Computed values

| Formula | Symmetry | Functional | Remark | Result |
|---|---|---|---|---|
| In₅P₂As₂Sb | R3m | PET-OMAD-S (machine-learned potential) | - | Voigt–Reuss–Hill shear modulus 24.46 GPa; modulus of elasticity (Hill average) 63.69 GPa; second-order elastic constant C11 90.08 GPa; second-order elastic constant C12 37.35 GPa; second-order elastic constant C13 31.68 GPa; second-order elastic constant C33 100.8 GPa |
| CrPd3Rh5 | Imm2 | SevenNet-l3i5 (machine-learned potential) | - | Voigt–Reuss–Hill shear modulus 63.73 GPa; modulus of elasticity (Hill average) 173.5 GPa; polycrystalline Poisson's ratio ν (Hill average) 0.361; isotropic aggregate VP 5.103 km s⁻¹; polycrystalline shear wave velocity 2.377 km s⁻¹; Debye temperature ΘD from the average sound velocity 326.9 K |
| ScMg₃AlO₆ | R3m | MACE-MPA-0 (machine-learned potential) | - | Voigt–Reuss–Hill shear modulus 58.36 GPa; modulus of elasticity (Hill average) 154.3 GPa; second-order elastic constant C11 230.5 GPa; second-order elastic constant C12 121.5 GPa; second-order elastic constant C13 95.00 GPa; second-order elastic constant C33 220.6 GPa |
| MnWB | P4/mbm | MACE-MPA-0 (machine-learned potential) | - | Voigt–Reuss–Hill shear modulus 124.8 GPa; modulus of elasticity (Hill average) 315.8 GPa; second-order elastic constant C11 381.3 GPa; second-order elastic constant C12 141.1 GPa; second-order elastic constant C13 148.1 GPa; second-order elastic constant C33 381.8 GPa |
| CoPtNi₂Ag₄ | I4mm | HSE06 hybrid DFT | doubtful | Voigt–Reuss–Hill shear modulus 39.57 GPa; modulus of elasticity (Hill average) 106.5 GPa; second-order elastic constant C11 142.4 GPa; second-order elastic constant C12 111.1 GPa; second-order elastic constant C13 96.86 GPa; second-order elastic constant C33 143.6 GPa |
| CoNi₄Ru₂Al₄ | P3m1 | PET-OMat-S (machine-learned potential) | - | Voigt–Reuss–Hill shear modulus 48.39 GPa; modulus of elasticity (Hill average) 132.2 GPa; second-order elastic constant C11 258.6 GPa; second-order elastic constant C12 145.1 GPa; second-order elastic constant C13 101.2 GPa; second-order elastic constant C33 270.4 GPa |
| BaTa₄S₆ | P4/mmm | SevenNet-0 (machine-learned potential) | - | Voigt–Reuss–Hill shear modulus 39.58 GPa; modulus of elasticity (Hill average) 104.7 GPa; second-order elastic constant C11 215.1 GPa; second-order elastic constant C12 53.67 GPa; second-order elastic constant C13 65.52 GPa; second-order elastic constant C33 116.9 GPa |
| Co₂Ag₃Ni₃ | Amm2 | EAM (force field) | - | Voigt–Reuss–Hill shear modulus 43.27 GPa; modulus of elasticity (Hill average) 117.1 GPa; polycrystalline Poisson's ratio ν (Hill average) 0.353; isotropic aggregate VP 4.502 km s⁻¹; polycrystalline shear wave velocity 2.145 km s⁻¹; Debye temperature ΘD from the average sound velocity 300.7 K |
| Cu₃BiSe₄ | I4̄2m | PET-OMat-S (machine-learned potential) | - | Voigt–Reuss–Hill shear modulus 11.74 GPa; modulus of elasticity (Hill average) 32.97 GPa; second-order elastic constant C11 70.44 GPa; second-order elastic constant C12 52.69 GPa; second-order elastic constant C13 52.27 GPa; second-order elastic constant C33 64.77 GPa |
| Ti₆PdSe₂ | P6̄2m | PET-OMat-S (machine-learned potential) | - | Voigt–Reuss–Hill shear modulus 60.60 GPa; modulus of elasticity (Hill average) 157.4 GPa; second-order elastic constant C11 216.2 GPa; second-order elastic constant C12 103.5 GPa; second-order elastic constant C13 85.74 GPa; second-order elastic constant C33 196.5 GPa |
| ordered Si₀.₁₂₅Ge₀.₈₇₅ | P4̄m2 | GFN1-xTB (tight binding) | - | Voigt–Reuss–Hill shear modulus 34.94 GPa; modulus of elasticity (Hill average) 89.79 GPa; second-order elastic constant C11 120.4 GPa; second-order elastic constant C12 38.02 GPa; second-order elastic constant C13 51.49 GPa; second-order elastic constant C33 103.6 GPa |
| Pt₃CuSi₆ | R3̄m | MACE-MPA-0 (machine-learned potential) | - | Voigt–Reuss–Hill shear modulus 22.98 GPa; modulus of elasticity (Hill average) 65.08 GPa; second-order elastic constant C11 145.9 GPa; second-order elastic constant C12 113.7 GPa; second-order elastic constant C13 104.0 GPa; second-order elastic constant C33 246.3 GPa |